Calculated properties

DFT (PBEsol) gives L10 PdFe (at 7.5 GPa) (remark: without LO-TO splitting) an ω_max(Γ) of 271 1/cm.